A Sn-for-C substitution in 4H-silicon carbide (4H, C h-site, charge state 0, isotropic average) was studied in HSE06 (partly with r²SCAN force constants) + T-matrix and Boltzmann transport (remark: the same calculation in r2SCAN missed its lab check; from a small supercell, whose images affect the defect strongly), where its lattice thermal conductivity at 300 K (1e17 defects/cm³) equals 464 W/(m K), its lattice thermal conductivity at 300 K (1e18 defects/cm³) equals 424 W/(m K), its lattice thermal conductivity at 300 K (1e19 defects/cm³) equals 318 W/(m K) and its lattice thermal conductivity at 300 K (1e20 defects/cm³) equals 149 W/(m K).